Calculated properties

Formula	Symmetry	Method	Result
C4H8CuF2N2O2	P2_1/c	r2SCAN+rVV10	Cu rms displacement from equilibrium along a, ⟨u_a²⟩^(1/2), at 298 K 0.138 Å; u_rms(Cu) along b at 298 K 0.119 Å; rms vibrational amplitude of copper in the c direction at 298 K 0.119 Å; C rms displacement from equilibrium along a, ⟨u_a²⟩^(1/2), at 298 K 0.141 Å; u_rms(C) along b at 298 K 0.196 Å; rms vibrational amplitude of carbon in the c direction at 298 K 0.155 Å
IrK2O7Sm2	R-3c	r²SCAN	rms vibrational amplitude of potassium in the c direction at 298 K 0.085 Å; 298 K rms displacement ⟨u_⊥c²⟩^(1/2) of potassium atoms 0.124 Å; rms vibrational amplitude of samarium in the c direction at 298 K 0.072 Å; 298 K rms displacement ⟨u_⊥c²⟩^(1/2) of samarium atoms 0.078 Å; rms vibrational amplitude of iridium in the c direction at 298 K 0.073 Å; 298 K rms displacement ⟨u_⊥c²⟩^(1/2) of iridium atoms 0.061 Å
ordered Mg0.75Zn0.25O	Pmmm	r²SCAN	O rms displacement from equilibrium along a, ⟨u_a²⟩^(1/2), at 298 K 0.065 Å; u_rms(O) along b at 298 K 0.065 Å; rms vibrational amplitude of oxygen in the c direction at 298 K 0.065 Å
H9KNaRe	Pnma	r²SCAN	K rms displacement from equilibrium along a, ⟨u_a²⟩^(1/2), at 298 K 0.151 Å; u_rms(K) along b at 298 K 0.144 Å; rms vibrational amplitude of potassium in the c direction at 298 K 0.152 Å; Na rms displacement from equilibrium along a, ⟨u_a²⟩^(1/2), at 298 K 0.157 Å; u_rms(Na) along b at 298 K 0.154 Å; rms vibrational amplitude of sodium in the c direction at 298 K 0.151 Å